{"formula": "Pmn21-HfO2 (polar orthorhombic) as a freestanding (011) slab 5 cation layers thick", "case": "indexed on a 3.4 × 5.1 × 3.8 Å cell, with 4 H2O taken up on each face per 43 Å² cell, faces named by its polarization as cut", "xc": "LDA on r2SCAN+rVV10 geometries", "remark": "not checked against measurements; the film left that phase as it relaxed, and what it became depends on the search", "surface excess energy per unit area relative to the parent crystal and gaseous H2O at 0 K, averaged over both sides [J/m²]": -1.035, "energy with respect to the bulk monoclinic (P21/c) phase and isolated H2O at 0 K [meV per cation]": -179.7}
{"formula": "In-Ga-Zn oxide (amorphous, 1:1:4 metal atomic ratio)", "case": "O atom (bonded to 1 Ga and 2 Zn; 3.01 Å from the defect) at an O vacancy (charge +2; the missing O was bonded to 4 Zn; nearest metals Zn at 2.0 Å, Zn at 2.1 Å, Zn at 2.2 Å, Zn at 2.8 Å and Zn at 3.3 Å)", "xc": "DFT (r2SCAN)", "remark": "not checked against measurements; a learned potential made the glass; without the cell's charged background, about 0.2 eV higher per unit of positive charge; with the core hole its sign may differ", "initial-state O 1s binding energy relative to the average for oxygen in the defect-free film [eV]": -0.37, "initial-state oxygen 1s core-electron binding energy minus that of the same atom without the defect [eV]": 0.00}
{"formula": "*SiBr4 → *SiBr3 + *Br on t-MoSi2(112) (tetragonal phase, Si-terminated)", "xc": "harmonic transition-state theory on optB88-vdW//rev-vdW-DF2", "remark": "the same calculation in rev-vdW-DF2 missed its lab check on barriers", "decadic logarithm of the forward rate coefficient in s⁻¹ at 200 °C": 9.7, "decadic logarithm of the forward rate coefficient in s⁻¹ at 300 °C": 10.3, "decadic logarithm of the forward rate coefficient in s⁻¹ at 400 °C": 10.8, "common logarithm of the rate constant of the back reaction in s⁻¹ per site, at 300 °C and unit coverages": -4.3, "log₁₀ of the surface reaction probability per collision from the gas phase at 300 °C": -1.0}
{"formula": "monoclinic (P21/c) Hf0.5Zr0.5O2 with La on 3.12% of the cation sites and F on 1.56% of the anion sites", "case": "stress-free, one quasi-random Zr16Hf15LaO63F cell", "xc": "r2SCAN+rVV10", "mean Born charge of lanthanum [e]": 4.31, "mean Born charge of hafnium [e]": 5.18, "mean Born charge of zirconium [e]": 5.25, "mean Born charge of oxygen [e]": -2.61, "mean Born charge of fluorine [e]": -1.55}
{"formula": "Si(001)-(2×1) slab with the remaining surface sites passivated by hydrogen", "case": "band of the symmetric Sn-H stretch of SnH3 bonded to Ge (one mode per cell) at the reacting site after the step SnH4(g) → SnH3* + H* (at the two atoms of one dimer (bare Ge and bare Ge)), computational cell 2.4 nm² in area", "xc": "r2SCAN+rVV10", "remark": "the product may have lower forms", "average length of the stretching bonds [Å]": 1.712, "Cartesian interatomic force constant along the bond [eV/Å²]": 12.6}
{"formula": "Si-substituted perovskite SrTiO3 (1 Si on Ti sites per 8 formula units)", "case": "R-3 structure at its equilibrium lattice parameters", "xc": "DD-PBE0 on r2SCAN+rVV10 geometries", "remark": "not checked against measurements", "calculated bandgap energy [eV]": 3.33}
{"formula": "two-atom system of uncharged Zr and Ag in free space", "case": "lowest-energy electronic solution found, vs. two non-interacting atoms", "xc": "scalar-relativistic PBE0", "remark": "not checked against measurements", "interaction potential at an internuclear distance of 2.2 Å [eV]": -0.299, "interaction potential at an internuclear distance of 2.4 Å [eV]": -1.195}
{"formula": "cluster of 4 Ru atoms on the bare monoclinic ZrO2(-111) surface", "case": "most stable configuration found, no reaction with the surface", "xc": "r2SCAN+rVV10", "remark": "this method missed its lab check", "energy per atom above the bulk-metal reference [eV]": 2.67, "average energy per atom needed to remove all atoms of the cluster from the surface to vacuum as free atoms [eV]": 4.00, "energy cost of dividing into two surface-bound clusters with 2 and 2 atoms [eV]": 2.28}